DFT results

1. thortveitite-type magnesium diarsenate in C2/m, No. 12, (010)-oriented surface, Mg termination above 2 O, from the bulk band edges: DFT-r2SCAN electron affinity χ 3.35 eV
2. NiGa2O4 in P4122, (001) surface, ending in half a plane of Ga over NiGaO4, from the bulk band edges: r2SCAN+U electron affinity χ 3.69 eV
3. Bi3InS6 in Cmc21, No. 36, (110)-oriented surface, S termination above Bi, from the bulk band edges: DFT-HSE06 electron affinity χ 4.28 eV
4. ordered Mg0.25Zn0.75O in Cm, No. 8, (11-1)-oriented surface, MgZnO2 termination above Zn2O2, from the bulk band edges: DFT-r2SCAN electron affinity χ 3.75 eV
5. La2MgSe5Zn in Cmc21, No. 36, (010)-oriented surface, Se termination above Se, from the bulk band edges: DFT-HSE06 electron affinity χ 4.48 eV
6. monoclinic neodymium orthoniobate, (010)-oriented surface, 2 O termination above Nd, from the bulk band edges: DFT-HSE06 (remark: 4f levels left out) electron affinity χ 2.76 eV
7. Ba3Zr2TiO9 in P-3m1, (01-11) surface, ending in Ba3O3 over Zr2TiO6, from the bulk band edges: DFT-r2SCAN electron affinity χ 0.69 eV
8. Ba2Ti6O13 in C2/m, (001) surface, ending in Ba (out of BaTi) over O, from the bulk band edges: DFT-HSE06 electron affinity χ 1.20 eV
9. BaNbO3 in P63/mmc, No. 194, (10-10)-oriented surface, a half layer of Ba2O2 termination above 2 O, from the bulk band edges: DFT-HSE06 (remark: The ionisation energy lies outside the usual range, so it may be wrong) electron affinity χ 1.09 eV
10. B14CaMg in Imma, No. 74, (011)-oriented surface, CaB2 termination above 2 B, from the bulk band edges: DFT-r2SCAN electron affinity χ 3.56 eV
11. Mn2Sn3O8 in C2/m, (31-1) surface, ending in O over SnO2, from the bulk band edges: r2SCAN+U electron affinity χ 4.71 eV
12. Ag3AlGa2Se6 in I-4, No. 82, (103)-oriented surface, 3 Se termination above 3 Ga, from the bulk band edges: DFT-HSE06 electron affinity χ 4.51 eV
13. mazorite (tribasic barium phosphate), (01-12)-oriented surface, BaO termination above O, from the bulk band edges: DFT-r2SCAN electron affinity χ -0.41 eV
14. Bi2O6Sr in P-31m, No. 162, (10-10)-oriented surface, a half layer of SrO2 termination above Bi, from the bulk band edges: DFT-HSE06 electron affinity χ 4.87 eV
15. BCu2GaS4 in I-4, No. 82, (110)-oriented surface, CuBS2 termination above S, from the bulk band edges: DFT-HSE06 electron affinity χ 3.07 eV
16. Ca2NiO6Pt in C2/m, No. 12, (20-1)-oriented surface, a half layer of Ni termination above 2 O, from the bulk band edges: DFT-HSE06 electron affinity χ 4.44 eV
17. wurtzite zinc monosulfide in P63mc, No. 186, (21-30)-oriented surface, ZnS termination above ZnS, from the bulk band edges: DFT-r2SCAN electron affinity χ 3.53 eV [experimental value: ZnS (phase not stated): electron affinity = 3.9 eV (300 K)]
18. C8H16CoO12 in P-1, No. 2, (001)-oriented surface, H termination above H and O, from the bulk band edges: r2SCAN+U+rVV10 electron affinity χ 2.57 eV
19. Ba4Sn3O10 in I4/mmm, (105) surface, ending in half a plane of Ba2O over O, from the bulk band edges: DFT-HSE06 electron affinity χ 2.27 eV
20. AlBaLaO4 in P212121, No. 19, (011)-oriented surface, a half layer of O termination above O, from the bulk band edges: DFT-r2SCAN electron affinity χ -0.06 eV
21. O4RhSb in I41md, No. 109, (100)-oriented surface, O termination above RhSbO2, from the bulk band edges: DFT-r2SCAN electron affinity χ 5.74 eV
22. Ag2Cr2GeS6 in C2/m, (001) surface, ending in half a plane of Ag over 3 S, from the bulk band edges: DFT-HSE06 electron affinity χ 2.54 eV
23. ordered Mg0.75Zn0.25O in Pm-3m, No. 221, (310)-oriented surface, Mg2O2 termination above MgZnO2, from the bulk band edges: DFT-HSE06 electron affinity χ 1.06 eV
24. F6PbPt in R-3m, No. 166, (11-20)-oriented surface, 2 F termination above PbPtF2, from the bulk band edges: DFT-r2SCAN electron affinity χ 6.04 eV